Task: estimate the HSE06 result for NaLi<sub>2</sub>Zn<sub>3</sub>Sb<sub>3</sub> (space group P3m1).
Answer: calculated minimum direct energy gap 1.16 eV

Task: estimate the HSE06 result for LiPb<sub>2</sub>InS<sub>4</sub> (space group C2/m).
Answer: calculated minimum direct energy gap 1.69 eV

Task: estimate the HSE06 result for Ba2AsBr (space group R-3m).
Answer: calculated minimum direct energy gap 1.74 eV

Q: What does r2SCAN+rVV10 give for FeOCl-type ZrNI?
A: The calculated minimum direct energy gap is 1.66 eV.

Q: What does HSE06 give for MoSBr (space group F-43m)?
A: The calculated minimum direct energy gap is 1.80 eV.

Q: What does HSE06 give for ScAlN2 (space group Pmc21)?
A: The calculated minimum direct energy gap is 4.27 eV.

Q: What does HSE06 give for RbAgAu2Te2 (space group C2/m)?
A: The calculated minimum direct energy gap is 2.34 eV.

Task: estimate the HSE06 result for RbGaTe<sub>2</sub> (space group I4/mcm).
Answer: calculated minimum direct energy gap 1.87 eV

Task: estimate the r2SCAN result for GeB<sub>2</sub>O<sub>5</sub> (space group C222<sub>1</sub>).
Answer: calculated minimum direct energy gap 5.96 eV

Q: What does HSE06 give for α-ZnCl<sub>2</sub>?
A: The calculated minimum direct energy gap is 5.49 eV.

Q: What does HSE06 give for Ca2P2S6 (space group P21/c)?
A: The calculated minimum direct energy gap is 4.27 eV.

Q: What does HSE06 give for Na<sub>2</sub>TaNbO<sub>6</sub> (space group R3)?
A: The calculated minimum direct energy gap is 5.90 eV.